DFT results

At the RPBE+D4 level, migration of O atoms through the bulk iridium lattice (remark: the same calculation in r2SCAN missed its lab check) shows a diffusion activation energy Q, including any defect formation of 2.42 eV.
At the RPBE on r²SCAN geometries level, Ca replacing Ti (Ca_Ti) in titanium disilicide in Cmcm (Δμi ≤ 0 and vacancy E_f ≥ 0 as the only bounds on the rich limits, no limits from other compounds) (remark: not checked against measurements) shows a heat of solution of bulk calcium at the Ti-rich limit of 2.22 eV and a heat of solution of bulk calcium at the Si-rich limit of 0.85 eV.
At the rev-vdW-DF2 level, N2 adsorbed on Ru(0001) precovered with 4.9 C2H5 per nm² (1.02 nm² cell) (remark: this method missed its lab check on clean surfaces; the layer has a lower arrangement that the search missed; the search may have missed a lower arrangement of the layer) shows an E_ads (negative if bound) of -0.78 eV and an adsorption energy penalty vs. the clean surface (positive = weaker binding) of -0.04 eV.
At the HSE06+D3(BJ)//r²SCAN+rVV10 level, Nb_2 on OH-covered monoclinic HfO₂(1̄11) (terminal OH: 2.3 nm⁻², bridging OH: 2.3 nm⁻²) (without surface reaction) (remark: the same calculation in r2SCAN+rVV10 missed its lab check; rests on an intact structure that is metastable against reacting with the surface; the heaped form may be barely stable, or a saddle) shows an energy change on going from the flat-lying to the heaped or upright form of 2.06 eV.
At the r²SCAN on HSE06 geometries level, the Al-Li pair (Al_Si–Liᵢ) in alpha-quartz silicon dioxide in P3₂21 (charge +1, spin 1/2, about C1 symmetry, nucleus: O with 2 Si at 1.59 to 1.64 Å, 2.58 Å from the atom with the most spin) (remark: HSE06, which gave the structure, may spread the hole too far) shows a quadrupolar coupling constant χ of oxygen-17 of -4.85 MHz and a spin-up minus spin-down electron count in the atom's Voronoi cell of 0.054 electrons.
According to RPBE//rev-vdW-DF2, Rh(CH₂CHCH₂)(CO)₂ adsorbate on RhSi(011) in the MnP structure type (axis setting b < a < c), Si-terminated and precovered with 7.6 Cl atoms per nm² (lateral cell area: 1.58 nm²) (remark: the same calculation in rev-vdW-DF2 missed its lab check on clean surfaces; the layer rearranges into a higher form than its reference, and a lower one may exist) has an E_ads (negative if bound) of 2.06 eV and an adsorption energy penalty vs. the clean surface (positive = weaker binding) of 3.09 eV.
According to DD-PBE0 on HSE06 geometries, the Cl-F pair (Cl_O–Fᵢ) in baddeleyite (zirconium oxide) (charge -1, spin 1/2, on the O site with 3 Zr at a mean 2.09 Å, about C1 symmetry, nucleus: O with 4 Zr at 2.13 to 2.23 Å, 2.17 Å from the atom with the most spin) has an isotropic ¹⁷O HFCC of 0.92 MHz, an anisotropic ¹⁷O hyperfine coupling constant b (A∥ = a + 2b) of -2.94 MHz, a quadrupolar coupling constant χ of oxygen-17 of -0.89 MHz and a spin-up minus spin-down electron count in the atom's Voronoi cell of 0.037 electrons.
At the ωB97M-V/SMD//B3LYP-D4 level, Si(CH₂CH₂CF₃)(CH₃)₂-OSiH₃ (a model compound for silanized oxides or low-k films) undergoing Si–O cleavage by OH⁻ in aqueous medium (3 extra explicit H2O, [etchant] = 1 M, associative pathway) (remark: this method missed its lab check) shows a Gibbs free energy of activation ΔG‡ at 25 °C for the greatest climb from the reactants or any previously reached minimum of 69.7 kJ mol⁻¹, a log10 of the pseudo-first-order Eyring rate constant per bond in s⁻¹ at 25 °C and 1 mol/L etchant of 0.6 and a per-bond log_10(k_TST/L mol⁻¹ s⁻¹) at 25 °C in the dilute limit of 0.6.
At the r²SCAN on r²SCAN+rVV10 geometries level, one HF molecule in borosilicate glass with an atomic ratio B:Si = 4:15 (modeled as Si₃₀B₈O₇₂) (guest in the most stable position of one cell, its centre 2.64 Å from the nearest atom of the empty glass, nearest guest–host pair H–O at 1.69 Å) (remark: not checked against measurements; the glass is a bond-switching model) shows an insertion energy (from the gas phase, negative when bound) of -0.42 eV.
According to r²SCAN with HSE06 band edges, vanadium (V, which isn't a vacancy) on Al's site in Ga3AlP4 in P-43m (an ordered alloy) (remark: this method missed its lab check on levels) has a ZPL energy for hole capture by the -1 charge state of 1.84 eV, a relaxation energy for hole capture in charge state -1 of 0.16 eV, an average phonon energy for hole capture in charge state -1 of 29 meV, a HR factor S, lower limit (h⁺ capture, charge state -1) of 5.6, a crossing-point barrier for nonradiative multiphonon hole capture by the center in charge state -1 of 4.25 eV and a PL band width W(300 K) for hole capture by the -1 state of 0.23 eV.
According to HSE06-D3(BJ) on r²SCAN+rVV10 geometries, a bilayer of GaSe-type GaInS2 (S-Ga-In-S from the bottom) on GaSe in AbbA AbbA stacking (stacking order: bottom → top, anions: uppercase, in-plane lattices: strained to match) (remark: not checked against measurements; sensitive to the layer spacing, which this method didn't relax) has a stacking energy relative to AbbA BccB of 105.92 meV per unit cell.
At the RPBE//r²SCAN+rVV10 level, the etch step H2O2(g) → H2O (near the surface, with no covalent bond to it) + O (on the site's own Si and its neighbour Si), with the surface's Si-Si (the named bond) parted (the first reaction of H2O2 near the Si-Si chain bond of (*Si)(*SiH)Si(OH)2; once the site has reacted with 1 H2O) on H-covered Si(110) with one adatom bound to each topmost Si (1.25 nm² slab model) (remark: not checked against measurements) shows a ΔE_ads prior to reaction (< 0 when bound) of -0.18 eV and an energy of the product state with respect to the non-interacting reactants of -4.58 eV.
According to LC-ωPBE-D3(BJ)/SMD//B3LYP-D4, the process HCl + SnF₃(OSi(OH)₃) → Si(OH)₄ + SnF₃Cl in the aqueous phase (1 M undissociated species in pure water, implicit solvent only) (remark: checked against only a few measurements) has a reaction Gibbs energy ΔrG at 25 °C of -48.4 kJ mol⁻¹.
At the HSE06 on r²SCAN geometries level, an O atom (bonded to 1 In and 3 Zn at 1.93 to 2.14 Å) in non-crystalline In–Ga–Zn oxide with [In]:[Ga]:[Zn] = 2:1:3 (defect-free quenched configuration #5) (remark: such values missed their lab check; a learned potential made the glass) shows a nuclear quadrupole coupling constant C_Q of ¹⁷O of -1.58 MHz.
According to hybrid DFT (HSE06), the N-Sn pair (N_O–Sn_Ga) in beta-gallia in C2/m (charge +1, spin 1/2, on the Ga site with 6 O at a mean 2.00 Å and the O site with 3 Ga at a mean 1.87 Å, about Cs symmetry, nucleus: N with 2 Ga at 1.89 Å and 1 Sn at 2.05 Å, part of the defect and with the most spin) has a smallest-magnitude principal value of the ¹⁴N hyperfine tensor of -6.64 MHz, a principal component of A(¹⁴N) with the second-largest magnitude of -7.17 MHz, an A(¹⁴N) principal value (largest in magnitude) of 117 MHz and a core spin-polarisation contribution to the ¹⁴N Fermi contact term of -41.8 MHz.
At the DFT-PBEsol level, cobalt metal in P6₃/mmc ((0001)[11̄00] shear with a fixed superimposed hydrostatic pressure of 4 GPa, other stresses relaxed to their hydrostatic values, stress and strain in excess of the hydrostatic preload) (remark: not checked against measurements) shows an ideal shear strength (ISS) taken as the first peak in true stress of 8.37 GPa and a γ_eng at τ_peak of 9.5 %.
According to r²SCAN+rVV10, a freestanding Al₂O₃ thin film with (010) surfaces and 12 cation layers derived from the bulk θ structure (C2/m) (indices based on a 11.8 × 2.9 × 5.6 Å unit cell, bare surfaces) (remark: not checked against measurements) has an effective co-ordination number of cation layer 1, counting inwards from each face and averaging the two of 4.2, an effective co-ordination number of cation layer 2, counting inwards from each face and averaging the two of 4.5, an effective co-ordination number of cation layer 3, counting inwards from each face and averaging the two of 4.8, an effective co-ordination number of cation layer 4, counting inwards from each face and averaging the two of 4.9, an effective co-ordination number of cation layer 5, counting inwards from each face and averaging the two of 4.9 and an effective co-ordination number of cation layer 6, counting inwards from each face and averaging the two of 4.9.
According to hybrid DFT (HSE06), Al replacing Y (Al_Y) in C-type yttrium(III) oxide (Y site with 6 O ligands, mean bond length 2.28 Å, net spin moment 0 μB when the charge is 0 and 1 μB when it is -1) (remark: the host also self-traps holes; such energies were too low in their lab check) has a vertical emission energy for radiative capture of a hole by the defect in charge state -1 of 4.02 eV.
According to HSE06 ΔSCF, a Si atom (bonded to 4 C at 1.88 to 1.90 Å; 4.2 Å from the defect's centre; 6.8 Å into the 4H-SiC from the other interface) at interstitial H (charge +1; 7.3 Å into the 4H-SiC from the interface) in a stack of SiO₂ (nitrided) on SiC (4H polytype, (112̄0) plane) (remark: atoms' shifts narrowly missed their lab check; one small model of the interface; the frozen core made Si's shifts 12% too large in test molecules) has a ΔEB(Si 2p) relative to the same atom in the defect-free system of 0.39 eV.
At the RPBE ΔSCF on r²SCAN+rVV10 geometries level, a C atom (bonded to H and 2 C; one of 2 alike) of intact adsorbed InCp on bare Cu(111) slab (surface coverage 1.14 nm⁻²) (remark: its lab check passed, but had no case like this) shows a binding energy of the C 1s photoemission line (zero at the Fermi level, calibrated using one measured line) of 284.33 eV.
According to DFT (r2SCAN), VSi2 in P6222 (C40 structure, in tension along [0001], other stresses relaxed) (remark: run without spin, though a magnetic state lies lower at the highest stress) has a volume strain εV in tension at ε = 1% of 0.6 %, a volume strain εV in tension at ε = 2.5% of 1.6 %, a volume strain εV in tension at ε = 5% of 3.3 %, a volume strain εV in tension at ε = 7.5% of 5.1 %, a volume strain εV in tension at ε = 10% of 6.9 % and a volume strain εV in tension at ε = 12.5% of 8.8 %.
At the r²SCAN on HSE06 geometries level, Cr replacing Si (Cr_Si) in disilicon dinitride oxide in Cmc2₁ (charge -2, spin 2, about C1 symmetry, nucleus: Si with 1 O at 1.58 Å and 3 N at 1.74 to 1.75 Å, 2.98 Å from the atom with the most spin) (remark: the isotropic part lacks core polarization) shows a ²⁹Si Fermi contact term of -4.87 MHz and an anisotropic part b of the silicon-29 hyperfine interaction (where A∥ = a + 2b) of -0.49 MHz.
At the rev-vdW-DF2 level, the dissociation of adsorbed H₂O₂ into adsorbed OOH and H on CH₂CHCH₂-precovered Rh(111) (3.0 CH₂CHCH₂ per nm²) (lateral cell area: 1.01 nm²) (remark: a reactant or product has no intact minimum) shows a d(O–H) at the transition state for the bond being cleaved of 1.48 Å, an abs(ν_imag) at the TS, rigid slab of 559 cm^-1, a transition-state net Bader charge of the adsorbate of -0.35 e and a ZPE correction to Ea,fwd of -0.19 eV.
According to transition-state theory on HSE06-D3(BJ)//r²SCAN+rVV10 with a ωB97M-V cluster correction, the etch step (*N)2(*NH)SiH + HF(g) + H2O(g) → (*N)2SiHF···*NH2 + H2O(g) (HF adding across the Si-N back bond (to *NH), with H2O as the proton's relay) on β-Si₃N₄(0001) with 6.0 NH and 6.0 Si-H per nm² (1.50 nm² slab model) (remark: r2SCAN+rVV10 missed its lab check on barriers; a lower path may exist) has a log10 of the rate constant in s⁻¹ for passage from the adsorbed state through the TS at 25 °C of -9.1, a log10 of the rate constant in s⁻¹ for passage from the adsorbed state through the TS at 250 °C of -0.5 and a log10 of the rate constant in s⁻¹ for passage from the adsorbed state through the TS at 600 °C of 4.0.
According to LAK on r²SCAN geometries, Sn-substituted GaAs (F-43m, As-site dopant fraction 6.25%, dopant concentration 1.4×10²¹ cm⁻³) (regularly spaced neutral dopants, constrained to the pristine r2SCAN cell, no SO coupling) (remark: not checked against measurements) has a change in VBM energy due to doping, with the host atom cores as reference of 0.387 eV, a Bloch spectral weight of the VB edge of 78 %, a Sn character of the VBM of 17 %, a ΔEC on doping (host-core aligned) of 0.153 eV, a Bloch spectral weight of the CB edge of 86 % and a percentage contribution of tin to the conduction band minimum (CBM) of 1.1 %.
According to DFT-PBEsol, the band of the O-H stretch of weakly hydrogen-bonded OH bonded to three Zn (one mode per cell) at the reacting site after the step O-H* + MoO2Cl2 → O-MoO2Cl* + HCl on hydroxylated wurtzite ZnO(0001) (5.6 bridging OH/nm²) (A_cell = 1.1 nm²) (remark: not checked against measurements; the slab has an unscreened polarization field; the product may have lower forms; rough, from few k-points) has an integrated IR absorption intensity per cell, summed over both in-plane polarisations of 32 km/mol.
At the LAK on r²SCAN geometries level, an H atom (neighbours In at 1.89 Å (which has 5 O), In at 2.13 Å (4 O); nearest O at 2.49 and 2.53 Å; H at 1.60 Å) at two interstitial H from a split H2 (charge 0; as one H on metal and a hydroxyl; the metals nearest to either H are In at 1.9 Å, In at 2.1 Å, In at 2.6 Å, In at 2.6 Å and In at 3.1 Å) in In₂O₃ (amorphous) (remark: such values missed their lab check, which had only other elements; a learned potential made the glass; includes a lasting rearrangement of the glass; the sign means little, as η is near 1) shows a quadrupolar coupling C_Q(²H) of -0.031 MHz and an EFG asymmetry parameter η of 0.93.
According to PW6B95-D3(BJ)//ωB97X-D3(BJ), the gas-phase protolysis Ti(N(CH3)2)2Cl2 + HI → Ti(N(CH3)2)2ClI + HCl (remark: the same calculation in ωB97M-V missed its lab check on transition metals' reaction enthalpies) has a molar reaction enthalpy ΔrH at T = 298 K of 4.9 kJ mol⁻¹.
At the hybrid DFT (HSE06) level, Zn on La's site in hexagonal La2O3 in P-3m1 (charge +2, spin 3/2, about C3v symmetry, nucleus: La with 7 O at 2.30 to 2.70 Å, 2.7 Å from the atom with the most spin, mean of 3 alike) (remark: a lower, rearranged state exists; the ground state is unsure; the isotropic part lacks core polarization) shows a smallest-magnitude principal value of the ¹³⁹La hyperfine tensor of -12.8 MHz, a principal ¹³⁹La hyperfine coupling of second-largest magnitude of -12.8 MHz and a ¹³⁹La A-tensor principal component (largest in magnitude) of 15.5 MHz.
According to harmonic transition-state theory on optB88-vdW//rev-vdW-DF2, the surface reaction NH₃* → NH₂* + H* over η2-CuAl(001) (Al/Cu termination, b < c < a setting) (remark: the same calculation in rev-vdW-DF2 missed its lab check on barriers) has a log10 of the forward rate constant in s⁻¹ at 200 °C of 5.4, a log10 of the forward rate constant in s⁻¹ at 300 °C of 6.7, a log10 of the forward rate constant in s⁻¹ at 400 °C of 7.6, a log10 kb (s⁻¹ per site, unit coverages) at 300 °C of 1.8 and a log10 of the reactive sticking probability at 300 °C of -0.2.
According to DD-PBE0 on HSE06 geometries, Al on Zr's site next to La on Hf's site in HfZrO4 in Pc (polar orthorhombic phase, Hf and Zr in alternate (001) planes, charge -1, spin 1/2, about C1 symmetry, nucleus: Hf with 7 O at 2.05 to 2.20 Å, 3.27 Å from the atom with the most spin) (remark: this charge is never the stable one; the isotropic part lacks core polarization) has an A_iso(¹⁷⁷Hf) of -9.20 MHz and a ¹⁷⁷Hf anisotropic hyperfine parameter b (A∥ = a + 2b) of -0.34 MHz.
At the DFT (r2SCAN) level, a Zn atom (bonded to 4 O at 1.94 to 1.99 Å) (the lower in coupling of 2 such) in amorphous In-Ga-Zn oxide (In:Ga:Zn = 5:1:6) (defect-free, quenched sample 7) (remark: such values missed their lab check; a learned potential made the glass) shows a ⁶⁷Zn quadrupolar coupling constant C_Q of 13.2 MHz and an EFG asymmetry parameter η of 0.33.